Computed values

| Compound | Symmetry | Case | Theory | Remark | Result |
|---|---|---|---|---|---|
| trigonal HfSiC2 | P3m1, #156 | [1-100]–[0001] shear strain: +0.75% | PET-OMat-S (machine-learned potential) | - | strain energy 0.078 meV atom⁻¹; τ 0.177 GPa |
| defect chalcopyrite CdAl2S4 | I-4 | -1.2% biaxial strain in the (110) plane | PET-MAD-S 1.6 (machine-learned potential) | - | strain energy 1.693 meV atom⁻¹; mean in-plane stress (negative in compression) -1.032 GPa |
| Cd2ZnCl6 | C2/m | +1.6% biaxial strain in the (010) plane, other dimensions held | PBE+D3(BJ) | - | strain energy 1.526 meV atom⁻¹; mean in-plane stress (negative in compression) 0.773 GPa |
| hexagonal MgCu2VO4 | P-6m2, #187 | -1% (0001) biaxial strain | GGA-PBE | - | strain energy 2.083 meV atom⁻¹ |
| monoclinic SnGeSiSe6 | P2, #3 | +1.6% (100) biaxial strain | GGA-PBEsol | - | strain energy 1.837 meV atom⁻¹; mean in-plane stress (negative in compression) 0.537 GPa |
| rhombohedral GaInO3 | R32, #155 | under uniaxial strain of -1.5% in the [0001] direction | GGA-PBEsol | - | strain energy 1.688 meV atom⁻¹; applied uniaxial stress (σ > 0 for tension) -2.951 GPa |
| hcp Cd | P63/mmc | -4.5% biaxial strain in the (0001) plane, other dimensions held | PET-OMAD-S (machine-learned potential) | - | strain energy 52.95 meV atom⁻¹; mean in-plane stress (negative in compression) -10.64 GPa |
| orthorhombic VRuO4 | Cmmm, #65 | +2% (001) biaxial strain | CHGNet 0.3.0 (machine-learned potential) | doubtful: it relaxed to a cell whose proportions differ from the given one's by over 8% | strain energy 3.506 meV atom⁻¹; mean in-plane stress (negative in compression) 2.064 GPa |